According to hybrid DFT (HSE06), a Na_As center in As2Se3 (C2/m) (at the 4i position with 3 Se nearest neighbours at 2.47 Å on average) has a distance from the Na atom to its nearest neighbour, Se (charge 0) of 2.89 Å, a displacement of the Na atom from the lattice site (charge 0) of 0.64 Å, a distance from the Na atom to its nearest neighbour, Se (charge -2) of 2.89 Å and a displacement of the Na atom from the lattice site (charge -2) of 0.64 Å.
According to r2SCAN+rVV10, a Pca2_1 Hf0.5Zr0.5O2 (101) slab in vacuum (8 cation layers) (polar axis c, Hf and Zr in alternate planes, with 1 × (O replaced by N on the positive face and H⁺ added on the negative face) per 37 Å² cell) (remark: not checked against measurements) has a spacing between cation layers 7 and 8 (counted from the polarization's positive face) of 1.631 Å.
According to r2SCAN+rVV10, TiO2:N (anatase, 2 N in place of O plus 1 vacant O site per 16 f.u.) (zero-stress geometry in Pm, lowest-energy atomic arrangement found, directions of the perfect anatase cell, taking a ≤ b) (remark: not checked against measurements) has a lattice constant a of 3.755 Å, a lattice constant b of 3.790 Å, a lattice constant c of 9.690 Å, a volume per formula unit of 34.47 Å³ and a largest deviation of a cell angle from 90° of 0.1 degrees.
According to transition-state theory on optB88-vdW//r2SCAN+rVV10, H2 adsorbed on a-SiO2 with chemisorbed Mo(NMe2)3 (OH: 4.1 nm⁻², bound through O, formed from Mo(NMe2)4 + O-H* with HNMe2 released) (1.45 nm² slab cell, gas phase at 10 Pa) (remark: not checked against measurements; one patch of a glass that a learned potential made; the adsorbed molecule has a nearly broken bond; the slab has a lower form) has a log10 of the equilibrium fractional coverage by the intact molecule, ignoring reactions (250 °C) of -10.8.
According to ωB97M-V//ωB97X-D3(BJ), the dissociation of gaseous POI2⁺ into PI2 and O⁺ (remark: not checked against measurements) has a dissociation energy at 0 K of 10.41 eV.
At the r2SCAN on r2SCAN+rVV10 geometries level, one Ar atom in a-Si:H with 10 at.% H (H12Si108 model) (remark: not checked against measurements; a learned potential made the glass) shows a solution energy at the lowest site (from the free gas, negative if bound, median over 5 cells) of 0.30 eV.
According to r2SCAN + Boltzmann transport with a constant relaxation time, famatinite-type Cu3SbSe4 (after r2SCAN structural relaxation) (remark: this method missed its lab check on Hall coefficients for a constant mean free path) has an ordinary weak-field Hall coefficient at 295 K (negative if electron-like) (field along a) of 8.27 ×10⁻¹⁰ m³/C, an ordinary weak-field Hall coefficient at 295 K (negative if electron-like) (field along c) of -7.82 ×10⁻¹⁰ m³/C and an ordinary weak-field Hall coefficient at 295 K (negative if electron-like) (averaged over directions) of 2.90 ×10⁻¹⁰ m³/C.
At the r2SCAN+rVV10//rev-vdW-DF2 level, C2H5 adsorbed on Al/Sc-terminated Al3Sc(111) (remark: the same calculation in rev-vdW-DF2 missed its lab check) shows a formation energy (against CH4(g) and H2(g)) of 1.01 eV.
According to harmonic transition-state theory on RPBE//rev-vdW-DF2, the reaction H2* → 2 H* on Ru(0001) precovered with 2.0 tmm per nm² (1.02 nm² cell, tmm: trimethylenemethane) has a log10 of the backward rate constant in s⁻¹ (300 °C, per site at unit coverages) of 7.6 and a log10 of the reaction probability per collision from the gas (300 °C, if the layer doesn't block it) of -0.1.
According to r2SCAN+rVV10, the etch step *ZrF5 + *O + HF(g) + HF(g) → *ZrF5-F + *O-H + HF(g) (HF splitting its H-F bond over ZrF5 and O, with a second HF as the proton's relay) on fluorinated monoclinic ZrO2(-111), with 18.0 F per nm² (1.33 nm² cell) (remark: not checked against measurements; a higher saddle may lie on the way; other bonds change too; the barrier may be largely the molecule's release from another site; the saddle covers only a later part of the step; the surface is metastable, as it has a lower form) has an activation barrier (from the adsorbed state) of 1.83 eV and a transition-state energy (relative to the separated reactants) of 0.25 eV.
At the r2SCAN ΔSCF on r2SCAN+rVV10 geometries level, a Mg atom (in C5H5Mg; bonded to 5 C, and to 2 Ni of the surface) of reacted MgCp2 (split into C5H5Mg (on Ni) and C5H5 (on Ni and Si)) on bare NiSi(010), in the setting Pnma, whose b is the shortest axis (coverage 0.89 per nm²) (remark: its lab check passed, but had no case like this; the thin slab distorts; the surface is metastable, as it has a lower form; its calibration, in a metal, may not carry over; other products may be lower) shows a core-level Mg 2p3/2 binding energy (from the Fermi level, calibrated to one measured line) of 50.13 eV.
At the LDA on r2SCAN geometries level, the (111) CTB in Ir (Fm-3m) (ε⊥ = +3% (tension positive), energies as enthalpies at the resulting constant normal stress) (remark: not checked against measurements) shows a fault energy of 171 mJ/m².